Computed values

## hexagonal cadmium(II) sulfide, Re_Cd center
r2SCAN+rVV10 results
remark: this charge state isn't settled
Bader charge of the Re atom (defect charge 0): 0.94 e